DFT results

compound, space group, system, functional, remark, result
TiVO4, Imm2, -, HSE, -, largest spin moment on one atom 0.858 μB
trigonal CrSCl, P3m1, "2D sheet, 3 layers", PBEsol+SOC, -, "largest spin moment on one atom 2.963 μB; largest orbital moment on one atom, in size 0.019 μB"
monoclinic Ba3IrO6, C2/m, "(010) face, 12.0 Å film", HSE, not the ground state, largest spin moment on one atom 1.451 μB
trigonal Rb2MgCrH6, P-3m1, -, r²SCAN, doubtful: two programs disagree under PBEsol, largest spin moment on one atom 1.571 μB
tetragonal WO3, P-421m, "Ir atom occupying a W lattice site (IrW), 1 in 8", r²SCAN, doubtful, largest spin moment on one atom 1.014 μB
triclinic CuCo2As2O8, P-1, -, GGA-PBEsol, -, largest spin moment on one atom 2.587 μB
inverse trirutile Cr2WO6, P42/mnm, "(100) surface, 9.1 Å film", r²SCAN, not the ground state, largest spin moment on one atom 2.519 μB
orthorhombic Cu2ZnSnO4, Pmm2, -, rVV10, -, largest spin moment on one atom 0.507 μB
orthorhombic Cs2IrOCl5, Cmcm, -, HSE, -, largest spin moment on one atom 0.872 μB
CoMnO3, R-3, -, PBEsol+U, -, largest spin moment on one atom 3.057 μB
cubic K2MnH6, Fm-3m, "Al atom occupying a Mn lattice site (AlMn), 1 in 4", MN15-L, -, largest spin moment on one atom 3.660 μB
RuCoPbO6, P312, "(11-20) surface, 5.0 Å film", HSEsol, -, largest spin moment on one atom 2.046 μB